## formation of [Co(H₂PO₄)₂(H₂O)₄] from [Co(H₂PO₄)(H₂O)₅]⁺ and H₂PO₄⁻ in aqueous solution with loss of H₂O, ligand, in any protonation state: phosphate
PBE0-D3(BJ)/SMD//B3LYP-D4 with 12 explicit outer waters results
remark: the same calculation in ωB97M-V/SMD missed its lab check; the method's mean absolute error on like measurements is 2.2 log units
log10 of the binding constant at 25 °C: 1.6

## complexation equilibrium [Cu(H₂O)₄]⁺ + C₃H₆NO₂⁻ ⇄ [Cu(C₃H₆NO₂)(H₂O)] + 3 H₂O in water, ligand, in any protonation state: β-alaninate
ωB97M-V/SMD//B3LYP-D4 with no outer waters results
remark: this method missed its lab check; the method's mean absolute error on like measurements is 8.1 log units
log10 of the binding constant at 25 °C: 11.3
standard Gibbs energy of reaction at 25 °C: -64.8 kJ/mol

## reaction [Sc(H₂O)₇]³⁺ + SO₄²⁻ ⇌ [Sc(SO₄)(H₂O)₅]⁺ + 2 H₂O in aqueous solution, ligand, in any protonation state: sulfate
DLPNO-CCSD(T)/CBS//B3LYP-D4 plus ωB97M-V/SMD solvation with no outer waters results
remark: the same calculation in ωB97M-V/SMD missed its lab check; the method's mean absolute error on like measurements is 9.5 log units
log10 of the binding constant at 25 °C: 20.4

## the aqueous equilibrium [Ga(H2O)6]³⁺ + CH2N5⁻ ⇌ [Ga(CH3N5)(OH)(H2O)4]²⁺ + H2O, ligand, in any protonation state: 5-aminotetrazolate
ωB97M-V/SMD//B3LYP-D4 with no outer waters results
remark: this method missed its lab check; the method's mean absolute error on like measurements is 8.1 log units
log10 of the binding constant at 25 °C: 14.8
standard Gibbs energy of reaction at 25 °C: -84.4 kJ/mol